Formula, Theory, Remark, Energy at the step's foot relative to the terrace [eV]
isolated Ir adatom at a close-packed step edge of Ag(100), RPBE, "the adatom is metastable, as it's lower once it enters or rearranges the surface", -0.346
single adatom of Pt at a step of type A (square microfacet) on Co(0001), r2SCAN+rVV10, -, -1.011
isolated Fe adatom at a close-packed step edge of Rh(100), RPBE, -, -0.286
isolated Sb adatom at a close-packed step edge of Nb(110), r2SCAN+rVV10, the program warned about an electronic state; the slab's magnetism may be an artefact, -0.937
a single Cr adatom at an A step (with a square microfacet) of Al(111), DFT-PBEsol, -, -1.033
single Pt atom adsorbed at the B step edge (triangular microfacet) of Hf(0001), RPBE, the program warned about an electronic state, -0.221
a single Zr adatom at a B step (with a triangular microfacet) of Pd(111), r2SCAN+rVV10, "the adatom is metastable, as it's lower once it enters or rearranges the surface; the program warned about an electronic state; the slab's magnetism may be an artefact", -1.322